{"compound": "Cd3Mg2TeS4", "space_group": "I-4m2", "method": "Boltzmann equation in r2SCAN+rVV10", "share of the lattice thermal conductivity that is tunnelling between modes at 300 K by the Boltzmann equation in r2SCAN [%]": 2.62, "ratio of the best direction's lattice thermal conductivity to the worst's at 300 K by the Boltzmann equation in r2SCAN": 2.73, "lattice thermal conductivity in its worst direction at 300 K by the Boltzmann equation in r2SCAN [W/(m K)]": 1.84, "mean width of the phonons, as a share of their frequency, at 300 K by the Boltzmann equation in r2SCAN [%]": 2.05, "mean lattice thermal conductivity at 300 K by the Boltzmann equation in r2SCAN [W/(m K)]": 3.97}